Relaxed structures from a DFT study of an O vacancy near the interface of amorphous SiO2 on β-Ga2O3(-201)

They can include metastable forms and reference structures, such as a clean host or a free molecule. Learned potentials proposed many of the starting structures, and made any amorphous part.

A periodic cell (Ga60O155Si33, charge +1, net moment 1 μB), relaxed in HSE06:
248
Lattice="10.5862 0 0 0.3246 10.5813 0 0 0 27.0751" pbc="T T T"
Ga 4.114 6.85 0.316
Ga 8.007 0.613 0.366
Ga 10.277 2.915 0.66
Ga 1.767 4.786 0.693
O 9.786 1.139 0.843
O 3.518 5.189 0.861
O 5.832 7.2 0.919
O 8.062 9.423 0.91
O 1.443 3.05 1.118
O 8.979 6.554 1.068
O 2.071 0.332 1.212
Ga 6.391 8.863 1.314
O 10.775 8.892 1.276
O 6.96 1.667 1.407
O 3.053 8.017 1.397
O 4.13 2.41 1.489
O 6.31 4.509 1.478
O 5.152 10.134 1.529
O 9.093 3.884 1.604
O 0.85 5.996 1.703
Ga 4.572 4.118 2.22
Ga 0.167 0.105 2.272
Ga 5.334 1.241 2.324
Ga 7.455 3.259 2.299
Ga 6.598 6.135 2.343
Ga 9.048 8.487 2.28
Ga 2.488 2.127 2.407
Ga 1.494 7.572 2.429
Ga 3.533 9.636 2.407
Ga 9.71 5.49 2.548
O 7.212 8.034 2.98
O 0.794 1.557 3.305
O 1.718 9.339 3.333
O 9.541 10.083 3.259
O 2.993 3.707 3.412
O 5.092 5.714 3.401
O 10.06 7.316 3.423
O 3.485 0.77 3.45
O 5.8 2.905 3.456
O 7.976 5.365 3.464
O 6.376 0.14 3.637
O 8.542 2.312 3.668
O 4.54 8.576 3.686
O 0.146 4.417 3.764
O 2.328 6.57 3.807
Ga 8.05 0.634 4.153
Ga 10.24 2.714 4.197
Ga 1.862 4.851 4.24
Ga 6.201 9.084 4.236
Ga 4.053 6.91 4.261
Ga 1.569 9.446 5.219
Ga 3.424 0.967 5.285
Ga 5.62 3.11 5.257
Ga 7.809 5.25 5.296
Ga 9.981 7.342 5.281
O 5.103 1.44 5.856
O 7.301 3.59 5.875
O 9.488 5.689 5.916
O 1.06 7.806 5.879
O 3.235 9.874 5.85
O 0.084 0.063 6.011
O 7.923 0.731 6.034
O 6.622 6.434 6.047
O 8.781 8.524 6.012
O 2.273 2.166 6.077
O 10.112 2.846 6.079
O 4.475 4.283 6.105
O 1.723 4.958 6.118
O 3.88 7.065 6.118
O 6.054 9.185 6.066
Ga 9.432 10.075 7.019
Ga 6.13 0.382 7.065
Ga 0.712 1.585 7.07
Ga 8.337 2.492 7.066
Ga 2.911 3.702 7.092
Ga 10.531 4.584 7.114
Ga 5.081 5.828 7.09
Ga 2.119 6.709 7.107
Ga 7.243 7.952 7.07
Ga 4.253 8.834 7.104
O 7.657 9.7 8.046
O 9.522 1.258 8.094
O 6.785 1.909 8.092
O 1.137 3.35 8.14
O 0.572 6.121 8.143
O 5.487 7.591 8.094
O 2.712 8.246 8.136
O 4.889 10.381 8.083
O 8.96 4.014 8.168
O 3.331 5.481 8.172
O 1.71 0.521 8.325
O 3.922 2.651 8.344
O 8.254 6.876 8.346
O 10.434 9.005 8.281
O 6.097 4.789 8.363
Ga 9.968 7.321 8.802
Ga 3.402 0.975 8.896
Ga 5.616 3.083 8.867
Ga 7.782 5.196 8.914
Ga 1.534 9.434 8.889
Ga 5.344 7.737 9.922
Ga 7.508 9.875 9.874
Ga 9.377 1.42 9.95
Ga 1.047 3.441 9.995
Ga 3.236 5.589 10.021
O 9.193 10.315 10.446
O 7.025 8.18 10.48
O 6.032 0.479 10.624
O 0.461 1.818 10.591
O 2.703 3.937 10.61
O 4.911 6.099 10.646
O 3.181 1.169 10.724
O 5.569 3.281 10.721
O 9.866 7.351 10.677
O 4.251 8.957 10.676
O 1.357 9.457 10.745
O 7.607 5.345 10.848
O 8.231 2.558 10.906
O 10.464 4.625 10.856
O 2.145 6.816 10.888
Ga 8.142 7.141 11.558
Ga 5.842 4.85 11.735
Ga 0.549 6.215 11.708
Ga 10.231 9.254 11.669
Ga 6.541 1.942 11.778
Ga 8.914 4.058 11.817
Ga 2.797 8.432 11.763
Ga 4.708 10.576 11.777
Ga 1.53 0.737 11.885
Ga 3.617 2.849 11.961
O 8.6 8.726 12.543
O 10.464 0.196 12.703
O 4.872 1.642 12.663
O 3.056 10.062 12.673
O 4.283 4.497 12.79
O 9.146 5.742 12.844
O 2.015 2.342 12.89
O 0.546 7.858 12.856
O 1.491 5.187 13.023
Ga 7.128 9.79 13.007
O 7.54 0.911 13.068
O 6.877 3.759 13.097
O 3.77 7.361 13.142
O 9.729 3.018 13.247
O 6.884 6.741 13.282
Ga 9.249 1.267 13.473
Ga 3.164 5.704 13.576
Ga 0.874 3.542 13.66
Ga 5.356 7.773 14.032
Si 8.248 6.253 14.131
Si 10.747 7.872 14.446
O 6.124 9.327 14.403
Si 6.801 3.815 14.756
O 9.227 7.351 14.833
O 0.551 9.343 14.965
O 7.763 5.088 15.136
O 1.175 6.841 15.131
O 9.204 0.612 15.445
O 7.401 2.462 15.423
O 5.334 4.02 15.425
O 0.633 4.104 15.379
O 2.978 5.258 15.571
O 4.939 7.004 15.617
Si 1.305 5.442 15.911
Si 0.375 10.486 16.072
O 1.094 1.133 16.227
Si 7.96 1.29 16.366
O 3.073 2.909 16.354
Si 4.034 4.198 16.357
O 3.919 9.277 16.8
O 6.848 0.287 16.926
Si 4.883 7.954 16.891
Si 2.06 2.015 17.238
O 6.408 8.402 17.248
O 0.817 5.746 17.389
O 10.875 9.681 17.442
O 8.835 1.777 17.61
O 4.363 4.638 17.876
O 3.069 1.056 18.015
Si 6.722 9.757 18.053
O 8.006 4.114 18.219
O 4.209 7.186 18.159
Si 3.772 10.101 18.202
O 1.25 2.878 18.342
Si 10.688 6.221 18.76
O 9.07 6.385 18.759
O 5.3 10.112 18.803
Si 8.397 2.693 18.86
Si 4.792 5.875 18.876
O 6.394 6.056 18.873
Si 0.894 9.23 18.889
O 2.475 9.526 19.017
O 0.707 7.653 19.137
O 7.941 9.52 19.09
Si 7.83 5.421 19.159
O 7.068 2.091 19.561
Si 0.579 3.418 19.731
O 9.677 2.784 19.824
O 0.492 5.034 19.769
O 10.498 10.053 19.88
Si 8.959 9.751 20.335
O 4.226 5.779 20.376
O 7.851 4.922 20.691
Si 6.91 1.493 21.073
O 1.355 3.033 21.063
O 8.071 0.397 21.193
O 5.453 0.827 21.265
O 9.076 8.488 21.336
O 3.283 10.217 21.71
Si 4.347 5.524 21.99
Si 4.095 0.764 22.143
O 3.492 2.242 22.126
O 7.274 2.682 22.091
Si 7.254 4.296 22.066
O 5.694 4.668 22.214
Si 2.298 3.285 22.345
O 2.991 4.739 22.403
O 0.867 8.727 22.545
Si 9.812 8.581 22.787
Si 2.141 9.722 22.817
O 4.487 6.831 22.935
O 8.225 4.847 23.219
O 1.168 0.532 23.285
O 9.26 9.918 23.526
O 9.32 7.26 23.578
O 4.51 0.485 23.677
O 1.436 3.038 23.713
O 3.044 9.15 24.021
Si 8.247 6.168 24.151
O 6.721 6.625 24.247
Si 0.892 1.665 24.377
Si 5.209 7.158 24.384
O 5.511 8.743 24.632
Si 4.38 9.864 24.634
O 9.899 1.556 24.705
Si 8.975 0.205 24.886
O 8.686 5.775 25.638
O 4.285 6.665 25.595
O 7.662 0.7 25.651
O 1.637 1.383 25.801
O 9.922 9.708 25.941
O 4.066 10.447 26.113
O 10.794 7.226 26.306
O 1.8 9.342 26.336
Si 2.246 0.143 26.658
O 10.71 4.643 26.726
Si 0.363 8.77 26.702
Si 9.773 6.038 26.777

A periodic cell (Ga120O311Si66, charge +2), relaxed in HSE06:
497
Lattice="10.9108 10.5813 0 -10.2616 10.5813 0 0 0 27.0751" pbc="T T T"
Ga -6.465 6.843 0.298
Ga 4.107 6.851 0.315
Ga -2.257 11.192 0.362
Ga 8.325 11.188 0.375
Ga 0.007 13.494 0.647
Ga -0.312 2.909 0.66
Ga 1.761 4.785 0.698
Ga 2.088 15.364 0.683
O -0.804 1.131 0.847
O -0.477 11.716 0.844
O 3.839 15.766 0.846
O 3.512 5.188 0.86
O -4.752 7.193 0.916
O 5.824 7.193 0.929
O -2.528 9.42 0.909
O 8.055 9.416 0.924
O 1.435 3.051 1.13
O -1.613 6.539 1.06
O 1.759 13.628 1.107
O -1.286 17.129 1.056
O -8.197 10.923 1.214
O 2.405 10.915 1.219
Ga -4.197 8.857 1.319
O 0.18 8.9 1.278
Ga 6.386 8.854 1.331
O 0.506 19.474 1.275
O -7.531 8.018 1.375
O 3.05 8.013 1.407
O -3.309 12.238 1.408
O 7.285 12.233 1.43
O -4.276 4.492 1.478
O -5.437 10.131 1.522
O -6.139 12.985 1.494
O 4.456 12.98 1.488
O -3.965 15.08 1.484
O -1.494 3.868 1.617
O 5.151 10.126 1.552
O -1.18 14.455 1.597
O 0.847 5.993 1.714
O 1.172 16.574 1.7
Ga -5.701 14.692 2.225
Ga 4.892 14.693 2.21
Ga -3.134 3.249 2.311
Ga -3.988 6.124 2.336
Ga -1.544 8.489 2.289
Ga -10.099 10.682 2.275
Ga 0.482 10.682 2.273
Ga -4.934 11.814 2.328
Ga 5.655 11.815 2.34
Ga -2.817 13.831 2.296
Ga -3.679 16.707 2.349
Ga -1.22 19.068 2.289
Ga 1.492 7.564 2.44
Ga -7.052 9.632 2.4
Ga 3.531 9.627 2.42
Ga -7.779 12.701 2.414
Ga 2.809 12.698 2.394
Ga 1.826 18.151 2.407
Ga -0.88 5.483 2.547
Ga -0.566 16.068 2.533
O -3.378 8.028 2.982
O 7.203 8.028 2.996
O 0.793 1.547 3.314
O -8.867 9.332 3.323
O 1.716 9.331 3.34
O -1.053 10.083 3.267
O 9.54 10.077 3.275
O 1.117 12.132 3.3
O 2.987 3.701 3.416
O -5.5 5.704 3.383
O 5.085 5.702 3.415
O -0.538 7.312 3.431
O 3.306 14.285 3.388
O -0.225 17.887 3.423
O -2.617 5.351 3.466
O -6.776 11.343 3.46
O 3.812 11.347 3.461
O -4.471 13.472 3.464
O 6.12 13.471 3.465
O -2.3 15.935 3.463
O -3.894 10.709 3.645
O -2.049 2.302 3.687
O -6.046 8.568 3.678
O 4.534 8.568 3.708
O 6.694 10.711 3.667
O -1.735 12.886 3.669
O 0.453 14.995 3.747
O 0.143 4.41 3.769
O 2.323 6.561 3.821
O 2.649 17.152 3.792
Ga -0.347 2.707 4.2
Ga -6.532 6.899 4.248
Ga -2.225 11.209 4.165
Ga 8.369 11.205 4.171
Ga -0.032 13.29 4.174
Ga 2.174 15.431 4.204
Ga 1.859 4.84 4.253
Ga 4.048 6.898 4.277
Ga -4.389 9.072 4.251
Ga 6.196 9.072 4.262
Ga -9.017 9.433 5.21
Ga 1.565 9.43 5.227
Ga -2.781 5.239 5.301
Ga -0.618 7.331 5.295
Ga -6.827 11.529 5.299
Ga 3.763 11.529 5.293
Ga -4.652 13.672 5.266
Ga 5.947 13.672 5.265
Ga -2.471 15.818 5.293
Ga -0.304 17.912 5.278
O -3.282 3.57 5.884
O -1.098 5.668 5.92
O 1.052 7.791 5.889
O -7.355 9.858 5.856
O 3.232 9.862 5.868
O -5.154 12.005 5.888
O 5.435 12.006 5.894
O -2.973 14.157 5.884
O -0.794 16.258 5.916
O 1.366 18.375 5.861
O -3.968 6.427 6.04
O -1.827 8.517 6.015
O 8.762 8.511 6.036
O -10.174 10.627 6.017
O 0.392 10.626 6.003
O -2.357 11.31 6.049
O -0.461 2.823 6.083
O 1.723 4.934 6.131
O 6.614 6.417 6.071
O -6.71 7.048 6.098
O 3.881 7.045 6.135
O -4.546 9.178 6.081
O 6.043 9.172 6.098
O 8.235 11.297 6.064
O -7.97 12.734 6.097
O 2.614 12.73 6.087
O -0.155 13.41 6.058
O -5.797 14.842 6.112
O 4.798 14.859 6.07
O 2.026 15.514 6.078
Ga -1.177 10.054 7.023
Ga 9.429 10.055 7.022
Ga 1.024 12.16 7.035
Ga 0.734 1.569 7.066
Ga -2.257 2.475 7.069
Ga 2.924 3.676 7.131
Ga -0.044 4.56 7.116
Ga -5.504 5.812 7.083
Ga 5.075 5.795 7.105
Ga 2.115 6.684 7.114
Ga -3.362 7.942 7.098
Ga 7.227 7.938 7.105
Ga -6.327 8.818 7.11
Ga 4.258 8.816 7.12
Ga -4.149 10.954 7.122
Ga 6.451 10.954 7.124
Ga -1.949 13.049 7.062
Ga 3.242 14.288 7.067
Ga 0.27 15.136 7.082
Ga 2.439 17.268 7.058
O -1.063 1.23 8.078
O 0.571 6.1 8.149
O -5.117 7.569 8.094
O 5.482 7.571 8.126
O -7.879 8.214 8.105
O 2.718 8.228 8.139
O -2.955 9.697 8.085
O 7.624 9.687 8.115
O -5.714 10.369 8.122
O 4.87 10.38 8.124
O -0.753 11.819 8.074
O 1.447 13.912 8.132
O 3.621 16.018 8.1
O 0.894 16.673 8.105
O 1.14 3.333 8.168
O -1.605 3.957 8.178
O 3.332 5.447 8.176
O -3.467 12.472 8.175
O 7.125 12.468 8.184
O -1.292 14.545 8.164
O -4.465 4.748 8.324
O -2.315 6.842 8.31
O -0.161 8.984 8.271
O -8.549 11.097 8.345
O 2.003 11.095 8.294
O 4.266 13.257 8.347
O 0.169 19.57 8.271
O -6.325 13.21 8.407
O -4.169 15.326 8.37
O -2.012 17.433 8.36
Ga -0.623 7.301 8.819
Ga -9.038 9.407 8.849
Ga 1.528 9.417 8.85
Ga 3.679 11.596 8.829
Ga -0.282 17.875 8.768
Ga -2.782 5.167 8.887
Ga 5.948 13.673 8.945
Ga -2.473 15.733 8.881
Ga -6.864 11.537 8.979
Ga -4.642 13.646 8.977
Ga -1.197 1.363 9.897
Ga -5.283 7.686 9.948
Ga -3.136 9.834 9.945
Ga -0.897 11.93 9.906
Ga 3.482 16.126 9.943
Ga 1.018 3.445 10.03
Ga 3.255 5.532 10.028
Ga 5.355 7.666 9.959
Ga 7.479 9.837 9.966
Ga 1.312 14.011 9.989
O -3.564 8.107 10.415
O -1.415 10.268 10.422
O 9.183 10.287 10.446
O -5.745 5.987 10.465
O 7.028 8.13 10.536
O 0.421 1.818 10.612
O 2.687 3.905 10.642
O 4.929 6.017 10.63
O 0.746 12.377 10.572
O 2.973 14.486 10.601
O -0.37 17.913 10.639
O -0.695 7.335 10.685
O -6.361 8.914 10.716
O 1.379 9.45 10.702
O 3.452 11.771 10.665
O 1.693 20.015 10.693
O -2.892 5.213 10.77
O 2.172 6.795 10.841
O 4.31 8.911 10.759
O -4.266 10.945 10.832
O -7.097 11.737 10.799
O -4.617 13.821 10.84
O 5.944 13.832 10.813
O -2.592 15.806 10.787
O 2.402 17.362 10.771
O -0.153 4.62 10.912
O 6.353 10.929 10.895
O 0.146 15.182 10.883
O -1.926 12.886 11.242
O 8.651 12.899 11.234
Ga -2.08 17.619 11.471
Ga -2.591 7.054 11.615
Ga -0.336 9.175 11.594
Ga 4.594 10.62 11.644
Ga 0.041 19.78 11.587
Ga 0.575 6.219 11.664
Ga 0.896 16.751 11.686
Ga -7.846 8.371 11.762
Ga 2.764 8.403 11.764
Ga 6.071 15.522 11.785
Ga -1.743 4.192 11.926
Ga -8.727 11.307 11.916
Ga 1.806 11.295 11.878
Ga -1.406 14.696 11.908
Ga -4.408 15.456 11.88
Ga -5.899 10.453 11.969
Ga -3.828 12.411 11.98
Ga 6.751 12.492 12.005
Ga -6.681 13.406 12.031
Ga 3.861 13.442 12.007
O -1.899 8.646 12.474
O 8.747 8.654 12.506
O -0.182 0.2 12.649
O -4.207 6.475 12.623
O 3.05 10.059 12.643
O 0.148 10.753 12.634
O -7.629 10.011 12.7
O 5.062 12.146 12.727
Ga -1.427 1.479 12.803
O 0.755 7.881 12.83
O -5.489 12.176 12.793
O 4.537 15.014 12.835
O 1.006 18.405 12.813
O 1.954 2.342 12.932
O 4.245 4.478 12.856
O -1.62 5.941 12.931
Ga -1.128 11.98 12.909
O 2.269 12.886 12.895
O -1.251 16.485 12.856
O 1.467 5.193 13.007
O 6.616 6.417 12.955
O 1.772 15.716 13.029
O -6.95 7.285 13.062
O 3.801 7.351 13.096
O -4.869 9.365 13.2
O -3.331 14.243 13.177
O 7.239 14.196 13.173
O -0.885 3.15 13.298
O -2.764 11.319 13.321
O 7.866 11.319 13.342
O -0.56 13.676 13.3
Ga -3.09 9.5 13.537
Ga 3.118 5.719 13.621
Ga 3.432 16.253 13.629
Ga 0.859 3.575 13.719
Ga -5.189 7.627 13.734
Ga 1.174 14.096 13.731
Ga 5.427 7.484 13.942
Ga 8.081 9.606 13.874
Si -2.156 17.143 14.15
Si -2.183 6.538 14.411
Si 0.664 18.419 14.418
O -3.186 7.827 14.52
Si 0.55 7.884 14.46
O 7.133 8.155 14.474
Si -3.678 3.841 14.822
Si -3.352 14.434 14.835
O -0.846 17.953 14.832
O 0.82 9.385 14.947
O 0.978 19.922 14.903
O 1.684 6.881 15.048
O -0.798 7.171 15.018
O -2.825 5.209 15.122
O -2.625 15.893 15.105
O 1.675 17.392 15.116
O 0.69 4.229 15.415
O -5.74 7.182 15.408
O 1.017 14.681 15.449
O 7.852 13.08 15.524
O -2.622 13.158 15.523
O -4.839 14.481 15.514
O 5.741 14.58 15.483
O 3.104 5.131 15.623
O 4.815 7.147 15.575
O 9.318 10.775 15.626
O -1.046 10.99 15.603
O 3.367 15.78 15.634
Si 1.473 5.513 15.934
Si 1.7 16.018 15.97
Si 0.432 10.445 16.101
Si 0.648 20.958 16.086
O 0.919 1.135 16.234
O 1.43 11.716 16.3
Si 4.086 4.029 16.399
Si 8.26 11.808 16.42
Si -2.192 11.863 16.395
O -7.171 13.341 16.357
O 3.471 13.417 16.413
Si 4.425 14.713 16.399
Si -5.752 8.014 16.75
O -6.736 9.326 16.777
Si 4.801 7.982 16.923
O 3.853 9.313 16.913
O -3.444 10.954 16.883
O 7.012 10.931 16.957
O -4.241 8.506 17.121
Si 1.961 1.971 17.218
O 6.324 8.45 17.269
Si 2.389 12.594 17.298
O 0.93 5.959 17.354
O 0.437 9.549 17.428
O 1.155 16.398 17.41
O 0.76 20.084 17.416
O -1.385 12.291 17.712
O 9.153 12.26 17.668
O 4.371 4.509 17.921
O 4.736 15.179 17.915
O -6.355 7.155 17.999
Si -3.901 9.818 17.989
O 4.165 7.087 18.116
Si 6.654 9.791 18.101
O -7.403 11.57 18.091
O -2.548 4.101 18.164
Si -6.861 10.077 18.219
O 3.341 11.646 18.165
O -2.18 14.686 18.218
O 1.201 2.932 18.276
Si 3.729 10.113 18.336
O 1.57 13.505 18.357
O -1.49 6.393 18.645
Si 0.128 6.267 18.731
Si -2.189 2.69 18.849
O -4.15 6.093 18.784
O -5.315 10.166 18.759
Si 5.158 16.491 18.812
O -3.873 16.598 18.795
Si 0.413 16.8 18.795
O -1.204 16.982 18.762
Si 4.791 5.801 18.852
Si 0.899 9.214 18.941
O 5.264 10.104 18.914
Si -1.843 13.266 18.897
Si 1.266 19.74 18.922
O -2.693 9.532 19.035
Si -2.724 5.434 19.075
O -8.056 9.391 19.095
O 7.928 9.566 19.07
Si -2.432 15.993 19.138
O 2.474 9.498 19.167
O 0.683 7.659 19.28
O 1.023 18.194 19.27
O -3.218 12.732 19.57
O 7.373 12.728 19.564
Si 0.566 3.433 19.694
O 0.487 5.043 19.698
O -0.916 2.796 19.822
O -0.141 10.095 19.819
Si 0.9 13.994 19.764
O 0.781 15.603 19.792
O 0.252 20.641 19.815
O -0.582 13.354 19.894
Si -1.672 9.772 20.283
Si 8.977 9.793 20.297
O 4.605 16.477 20.326
O 4.256 5.756 20.366
O -2.701 4.961 20.616
O -2.462 15.514 20.677
O 1.363 3.057 21.018
O 8.459 11.047 21.147
Si -3.387 12.101 21.065
Si 7.274 12.127 21.081
O 1.713 13.618 21.077
O -2.246 10.984 21.153
O -4.851 11.448 21.247
O -1.519 8.531 21.312
O 5.841 11.432 21.326
O -1.197 19.122 21.314
O -7.332 10.247 21.714
O 3.332 10.269 21.724
Si 4.707 16.169 21.934
Si -3.292 4.362 22.007
Si 4.338 5.523 21.986
Si -6.193 11.37 22.145
O 3.878 12.874 22.137
O -2.999 13.268 22.101
O 7.65 13.328 22.08
Si -3.027 14.882 22.065
O 6.057 15.311 22.144
Si 4.465 11.391 22.176
O -6.799 12.844 22.158
O -4.587 15.241 22.244
Si 2.266 3.309 22.33
Si 2.671 13.905 22.341
O 3.354 15.367 22.335
O 2.964 4.761 22.388
O 0.881 8.795 22.499
O 1.168 19.338 22.544
Si -0.761 8.651 22.752
Si -8.464 9.743 22.822
Si 2.162 9.775 22.801
Si -0.475 19.197 22.771
O 4.475 6.836 22.924
O -6.074 6.87 22.917
O -2.323 4.939 23.149
O -2.038 15.447 23.198
O -9.113 11.128 23.305
O 1.516 11.169 23.266
O 9.23 9.948 23.52
O -1.289 9.998 23.497
O -1.247 7.343 23.573
O -0.971 17.872 23.553
O 1.382 3.064 23.687
O -5.754 11.072 23.668
O 4.837 11.111 23.72
O 1.826 13.663 23.725
O -7.553 9.162 24.017
O 3.038 9.188 24.019
Si -2.312 6.232 24.119
Si -2.024 16.765 24.133
O 6.707 6.619 24.249
O -3.843 6.671 24.235
Si 0.865 1.692 24.38
Si -5.363 7.179 24.374
Si 5.2 7.167 24.37
Si 1.269 12.286 24.381
O 5.513 8.752 24.591
Si -6.221 9.881 24.633
Si 4.386 9.876 24.638
O -0.711 1.569 24.721
O -5.088 8.763 24.657
O -0.307 12.174 24.739
Si -1.249 10.827 24.881
Si 9.277 10.797 24.89
O -1.874 5.799 25.598
O -6.282 6.655 25.578
O 4.277 6.694 25.592
O -2.565 11.32 25.645
O -1.567 16.372 25.614
O 7.967 11.286 25.665
O -8.644 12.006 25.806
O 2.025 11.972 25.793
O -0.661 9.708 25.92
O 9.893 9.701 25.935
O 4.088 10.411 26.138
O -6.542 10.481 26.104
O 0.219 7.231 26.32
O -8.81 9.378 26.328
O 1.799 9.354 26.345
O 0.538 17.815 26.305
O 0.117 4.642 26.73
Si 0.361 8.779 26.701
Si 2.591 10.722 26.665
Si -8.034 10.756 26.655
O 0.442 15.227 26.718
Si 0.675 19.362 26.697
Si -0.813 6.042 26.766
Si -0.489 16.625 26.763
